{"compound": "Ta substituting for Ni at the Σ9 (221)[1-10] symmetric tilt grain boundary in CsCl-type NiAl", "system": "areal solute density 1/0.74 nm⁻²", "method": "r2SCAN meta-GGA", "remark": "not checked against measurements", "segregation energy from a substitutional site in bulk NiAl (negative if bound) (most stable site) [eV]": -1.44}